Computed values

When Pd2NaSi2 (space group No. 139) is calculated with phonons alone in PBEsol, at 300 K, the electron mean free path λ (300 K) is 8.9 nm.

We ran r²SCAN on barium titanium sulfide (space group No. 186) and found that its heat of formation is -1.94 eV/atom.